{"compound": "Al(N(CH3)2)I(ad) dissociation to AlI(ad) + N(CH3)2(ad) over Al3Ta(110) with Al termination", "method": "harmonic transition-state theory on RPBE//rev-vdW-DF2", "log10 of the forward rate constant in s⁻¹ (200 °C)": 1.9, "log10 of the forward rate constant in s⁻¹ (300 °C)": 3.9, "log10 of the forward rate constant in s⁻¹ (400 °C)": 5.3}
{"compound": "the reaction Si2Cl6* → 2 SiCl3* on Si-terminated NbSi2(10-12) precovered with 3.9 CH3O per nm²", "system": "1.53 nm² cell", "method": "harmonic transition-state theory on optB88-vdW//rev-vdW-DF2", "remark": "the same calculation in rev-vdW-DF2 missed its lab check on clean surfaces' barriers; the surface itself rearranges; the layer rearranges into a higher form than its reference, and a lower one may exist; an adsorbed state may be short-lived; only an estimate, as no saddle converged; may be too fast, as any rise to the separated fragments isn't counted", "log10 of the forward rate constant in s⁻¹ (200 °C)": 3.6, "log10 of the forward rate constant in s⁻¹ (300 °C)": 5.2, "log10 of the forward rate constant in s⁻¹ (400 °C)": 6.3}
{"compound": "reaction of adsorbed cyclo[CCCH2CH2CCCH2CH] with adsorbed O to adsorbed cyclo[CCCH2CH2CCCHCH] and OH on Ru(0001)", "method": "harmonic transition-state theory on RPBE//rev-vdW-DF2", "log10 of the forward rate constant in s⁻¹ (200 °C, per site at unit coverages)": -2.9, "log10 of the forward rate constant in s⁻¹ (300 °C, per site at unit coverages)": -0.1, "log10 of the forward rate constant in s⁻¹ (400 °C, per site at unit coverages)": 2.0, "log10 of the backward rate constant in s⁻¹ (300 °C, per site at unit coverages)": 2.8}
{"compound": "elementary step HCO* + * → CO* + H* on Rh(111)", "method": "harmonic transition-state theory on r2SCAN+rVV10//rev-vdW-DF2", "remark": "the same calculation in rev-vdW-DF2 missed its lab check on barriers; the slab's lower magnetic state isn't used", "log10 of the forward rate constant in s⁻¹ (200 °C)": 10.7, "log10 of the forward rate constant in s⁻¹ (300 °C)": 11.2, "log10 of the forward rate constant in s⁻¹ (400 °C)": 11.5, "log10 of the backward rate constant in s⁻¹ (300 °C, per site at unit coverages)": -0.2}